We ran PBE on stannite-type SnCdCu2Se4 (remark: doubtful: it includes the strain energy of another functional's geometry) and found that its formation enthalpy is -0.37 eV/atom.
We ran PBEsol on SnGe3 (R3m) and found that its formation enthalpy is 0.04 eV/atom.
We ran r2SCAN on SiC (P3m1) (remark: doubtful: it includes the strain energy of another functional's geometry) and found that its formation enthalpy is 0.55 eV/atom. In experiments on SiC (phase not stated), the formation enthalpy is -65.3 kJ/mol (298 K).
We ran PBEsol on Zn4Mg3O7 (R3m) (R3m ordering, 29% unlike pairs) (remark: doubtful: it includes the strain energy of another functional's geometry) and found that its formation enthalpy is -1.90 eV/atom.
We ran PBE+D3 on Sr3AsCl3 (Pm-3m) (remark: doubtful: it includes the strain energy of another functional's geometry) and found that its formation enthalpy is -2.12 eV/atom.
When Sn2Ni3Mn3 (Amm2) is calculated with PBEsol, the formation enthalpy is -0.03 eV/atom.
When MoW3Ge2Si6 (C2/m) is calculated with PBEsol (remark: doubtful: it includes the strain energy of another functional's geometry), the formation enthalpy is -0.36 eV/atom.
We ran MACE-MPA-0 (machine-learned potential) on HfSiO4 (I41md) and found that its formation enthalpy is -3.09 eV/atom. Experiment gives HfSiO4 (hafnon (zircon structure), I41/amd) a formation enthalpy of -2050.6 kJ/mol (298 K, drop solution calorimetry).
When GaInSc2O6 (R3) (R3 ordering, 62% unlike pairs) is calculated with PBE, the formation enthalpy is -2.57 eV/atom.
We ran LDA on SnGe7 (Pmm2) and found that its formation enthalpy is 0.05 eV/atom.
When Ti2LaNaO6 (Fm-3m) is calculated with revTPSS (remark: doubtful: it includes the strain energy of another functional's geometry), the formation enthalpy is -3.03 eV/atom.
When Al5PAs2Sb2 (Cm) is calculated with PBE+D3(BJ) (remark: doubtful: it includes the strain energy of another functional's geometry), the formation enthalpy is -0.28 eV/atom.